DFT results

compound  space group  system  functional  result
Hf3S2Se3Te  P3m1  -1.6% biaxial strain in the (0001) plane  DFT-LDA  average DOS within approximately ±0.2 eV of the Fermi level 0.187 states/eV per atom; strain energy per atom 5.310 meV/atom; average in-plane normal stress (+ tensile, − compressive) -2.518 GPa
LaPtIrGe2  I-4m2, #119  -  hybrid DFT (HSE06)  average DOS within approximately ±0.2 eV of the Fermi level 0.402 states/eV per atom
InSH  P-6m2, #187  -  rSCAN  average DOS within approximately ±0.2 eV of the Fermi level 0.264 states/eV per atom; Fermi velocity averaged over the Fermi surface 5.261 10⁵ m/s
ordered GaP0.25Sb0.75  Cm, #8  biaxially strained by -0.8% in the (001) plane  DFT (PBEsol)  average DOS within approximately ±0.2 eV of the Fermi level 0.038 states/eV per atom; strain energy per atom 1.132 meV/atom; average in-plane normal stress (+ tensile, − compressive) -0.876 GPa